According to PBEsol, tetragonal MgYSn$_{2}$ [I-42m] has a DOS within ~0.4 eV of E$_{F}$ of 0.286 states/eV per atom. According to SG4, orthorhombic Sc$_{7}$Te [Cmcm] has a DOS within ~0.4 eV of E$_{F}$ of 1.343 states/eV per atom. According to rMS-RPBEl, a neutral vacancy on the fluorine sublattice (V$_{\mathrm{F}}$) (site 3 of 5) in triclinic BaAgF$_{5}$ [P-1] (simulation box of 28 atoms) (remark: doubtful: a label or description may not fit the structure that was computed) has a maximum spin magnetic moment on a single atom of 0.552 μB. According to PBEsol, monoclinic Ba$_{4}$Co$_{3}$NiGa$_{8}$ [Cm] has a volume per atom of 20.9 Å3/atom. At the MS1 level, a (110)-oriented surface of tetragonal MgSnN$_{2}$ [I-42d] (d$_{slab}$ = 5.1 Å) (remark: doubtful: it includes the strain energy of another functional's geometry) shows a surface energy of 1.74 J/m^2. At the TM level, the (110) surface of MgScCu2 [Fm-3m] (6.7 Å film) (remark: doubtful: it includes the strain energy of another functional's geometry) shows a surface energy of 1.53 J/m^2. At the r²SCAN level, monoclinic Ti$_{2}$Nb$_{4}$Mo$_{8}$AlAg [C2/m] (remark: doubtful: the average over energy may be far from the value at the Fermi level itself, and can even change the other way) shows a DOS within ~0.4 eV of E$_{F}$ of 0.944 states/eV per atom. According to PET-MAD-S 1.6 (machine-learned potential), rhombohedral Mg$_{3}$Bi$_{2}$ [R-3c] has a lowest zone-centre optic mode frequency (negative when imaginary) of 41.41 cm⁻¹. At the r2SCAN+SOC level, tetragonal Sc$_{4}$SbTe$_{3}$ [I4/mmm] shows a DOS within ~0.2 eV of E$_{F}$ of 0.635 states/eV per atom. At the vdW-DF2 level, Na substituting for Cu (site 2 of 2) in Cu2ZnGeTe4 [I-4] (1 in 8) (remark: doubtful: it includes the strain energy of another functional's geometry) shows an energy of substitution of -1.16 eV. According to PBEsol, a (110)-oriented surface of monoclinic SrCaAg [C2/m] (d$_{slab}$ = 12.1 Å) has a vacuum work function of 2.57 eV. At the r²SCAN level, Sn substituting for Si (site 3 of 4) in GeSi3 [P-4m2] (1 in 24) shows an energy of substitution of 0.55 eV. At the r²SCAN level, hexagonal Nb$_{4}$AlC$_{2}$As [P-6m2] shows a DOS within ~0.2 eV of E$_{F}$ of 0.359 states/eV per atom. According to r²SCAN, a (10-10)-oriented surface of hexagonal PtTe [P6$_{3}$/mmc] (d$_{slab}$ = 3.7 Å) has a vacuum work function of 4.78 eV. According to PBEsol, tetragonal Ba$_{2}$Pd$_{4}$CuSn$_{3}$ [P-4m2] has a DOS within ~0.4 eV of E$_{F}$ of 0.572 states/eV per atom. According to SevenNet-l3i5+D3(BJ) (machine-learned potential), a sheet of Nb2CSTe [P3m1] (1 layer) has a ΔH$_{f}$ of -0.67 eV per atom.